DFT results

TaC (P63mc), neutral C interstitial, 36-atom cell, Ta-rich; r²SCAN; formation energy: 2.08 eV
AlVSe2Te2 (Pm), sheet, 1 layer; vdW-DF-C09 (remark: doubtful); work function: 5.23 eV
PdNi₂ (P-3m1, No. 164); r²SCAN; net magnetic moment: 0.62 μB per atom
(0001)-oriented hexagonal germanium(IV) oxide surface, d_slab = 5.6 Å; HSE06; ionization potential: 9.09 eV
(010)-oriented Na₂Ag₃Cl₅ surface (C2/m, No. 12), d_slab = 7.9 Å; PET-OMAD-S (machine-learned potential); surface energy: 0.28 J/m²
(100)-oriented Si₂CGe surface (Pmn2₁, No. 31), d_slab = 5.0 Å; LDA; mean distance to the nearest neighbour: 1.987 Å; distance between the film's outermost nuclei: 4.637 Å; shortest distance between two atoms: 1.810 Å
(100)-oriented Al₅P₂As₃ surface (I-4m2, No. 119), d_slab = 7.9 Å; HSE06; calculated smallest direct gap: 2.391 eV
Ti₅Ga₃ (P6₃/mcm, No. 193), zinc atom occupying a gallium lattice site, Zn doping level: 16.7%; PBEsol; lattice constant a: 7.540 Å; lattice constant c: 5.211 Å; mean distance from the doped site to its 11 nearest neighbours: 2.761 Å; change in volume per atom: -0.333 %
TiV₃Co₄Si₄ (Pm, No. 6); SevenNet-l3i5 (machine-learned potential); volume: 12.3 Å³ per atom
Ta₂NbGe₆ (C222, No. 21), titanium atom occupying a tantalum lattice site, 1 in every 8 substituted; r²SCAN; substitution energy: -0.69 eV
nevskite (bismuth monoselenide) (P-3m1, No. 164); HSE06; calculated gap between filled and empty levels: 0.181 eV
Si7C (P-43m); PBE (remark: doubtful: it includes the strain energy of another functional's geometry); formation energy: 0.17 eV per atom
(11-20)-oriented Cd₄HgTe₅ surface (R3m, No. 160), d_slab = 4.6 Å; PBEsol; surface energy: 0.21 J/m²
Pb₄Sb (P-1, No. 2), tin atom occupying a lead lattice site (next to 10 Pb and 2 Sb), 1 in every 28 substituted; PBE (remark: doubtful: the cells may differ in a second way, such as a distortion that only some of them made, so their differences needn't come from the stated change); density of states within about 0.4 eV of the Fermi level: 0.551 states/eV per atom
TiWTa₄Al₁₈ (Cmmm, No. 65); r²SCAN; density of states within about 0.4 eV of the Fermi level: 0.185 states/eV per atom; energy of mixing from TiTa2Al9 and WTa2Al9 in the Fmmm structure: -8.357 meV/atom
LiAl (lithium aluminide) (R-3m, No. 166), tin atom occupying an aluminum lattice site, +2% (111) epitaxial strain, dopant fraction 1/16; PBE (remark: doubtful); density of states within about 0.4 eV of the Fermi level: 0.213 states/eV per atom
Ga6TeSe5, sheet; PBE; calculated band gap: 1.73 eV
Sr₂HfSnO₆ (I4/m, No. 87); RPBE (remark: doubtful: it includes the strain energy of another functional's geometry); formation energy: -2.63 eV per atom
PbSnS₂ (P-1, No. 2); mBJ; calculated widest gap near the Fermi level: 0.259 eV; calculated gap between filled and empty levels: 0.259 eV [experimental value: PbSnS2 (Pnma): optical gap 1.05 eV]
Sn5Si2Ge (I-42m); GFN1-xTB (tight binding); highest zone-centre vibration of the computed cell: 342.3 cm⁻¹; energy of mixing from SiGe3 and Sn3Si in the P-4m2 structure: -95.89 meV/atom
η-Zr₄Ru₂N, neutral vacant zirconium site (6-fold site), 28-atom cell, chemical potentials of the pure elements; r²SCAN; formation energy: 3.23 eV
Sb₂Te₃ (diantimony tritelluride), neutral tellurium-on-antimony antisite in a sheet, 35-atom host supercell; revPBE (remark: doubtful); net spin moment of the cell: 0.474 μB; largest spin moment on one atom: 0.060 μB
KNaH₂S₂ (Pm, No. 6), neutral vacant hydrogen site (site 2 of 2), 36-atom cell, chemical potentials of the pure elements; r²SCAN (remark: doubtful: it includes the strain energy of another functional's geometry); formation energy: 1.59 eV
(11-20)-oriented NaMoO₂ surface (R-3m, No. 166), d_slab = 5.6 Å; RPBE; electron affinity: 1.54 eV